Calculated properties

reaction Cu(acac)2* + H* → Cu(acac)* + Hacac* on Al/Cu-terminated η2-CuAl(001) (axes b < c < a), Hacac: acetylacetone (enol), acac: acetylacetonate / harmonic transition-state theory on RPBE//rev-vdW-DF2 (remark: the path's real top is probably higher; only an estimate, as no saddle converged) / lg(k_f/s⁻¹) at 200 °C, site-normalised, unit coverages: -3.9 / lg(k_f/s⁻¹) at 300 °C, site-normalised, unit coverages: -1.0 / lg(k_f/s⁻¹) at 400 °C, site-normalised, unit coverages: 1.0 / base-10 logarithm of the per-site reverse rate constant in s⁻¹ at 300 °C and unit coverages: 0.1